r²SCAN on HSE06 geometries gives Fe incorporated on the Si sublattice (Fe$_\text{Si}$) in zinc-blende SiC (3C polytype, charge +2, spin 1, about Td symmetry, nucleus: Si with 4 C at 1.88 to 1.90 Å, 6.17 Å from the atom with the most spin, mean of 12 alike) (remark: may be spin-contaminated; the isotropic part lacks core polarization) an isotropic ²⁹Si hyperfine coupling a of -0.92 MHz and an axial ²⁹Si hyperfine coupling b (A∥ = a + 2b) of 0.03 MHz.
DD-r²SCAN gives a Sn–C defect pair (Sn$_\text{Hf}$–C$_\text{O}$) in monoclinic HfO$_{2}$ (space group P2$_{1}$/c) (lowest formation energy configuration for each q) (remark: not checked against measurements) a lowest principal value of the elastic dipole (positive if it expands the crystal) (charge -2, Fermi level at the valence band top) of 5.1 eV, a middle principal value of the elastic dipole (positive if it expands the crystal) (charge -2, Fermi level at the valence band top) of 13.6 eV and a highest principal value of the elastic dipole (positive if it expands the crystal) (charge -2, Fermi level at the valence band top) of 21.6 eV.
r²SCAN+rVV10//rev-vdW-DF2 gives Cl loss from adsorbed AlCl3 to give AlCl2* and Cl* on the Al/Ni termination of NiAl(110) after preadsorption of 8.5 CO/nm² (periodic surface cell of 0.94 square nanometres) (remark: the same calculation in rev-vdW-DF2 missed its lab check on clean surfaces' barriers; the barrier may be too high, as the path starts above the reactants' lowest state; the saddle has no imaginary mode on a rigid slab) an activation barrier from the adsorbed reactant of 0.53 eV.
rev-vdW-DF2 gives PtCl2(CO)2* on Si-terminated PtSi(011) (b < a < c) at a preadsorbed Si coverage of 15.8 nm⁻² (periodic surface cell of 1.58 square nanometres) (remark: this method missed its lab check on clean surfaces; the surface itself rearranges; an adsorbed state may be short-lived; the search may have missed a lower arrangement of the layer) an adsorption energy (negative if bound) of -1.49 eV.